DFT results

Calculations on diffusion of the pair of substitutional Ti and a vacancy on Al sites along the Σ5 (310)[001] symmetric tilt grain boundary in CsCl-type IrAl with DFT (PBEsol) (remark: not checked against measurements) yield a segregation energy relative to the same defect in bulk IrAl (negative = favourable) of -0.37 eV.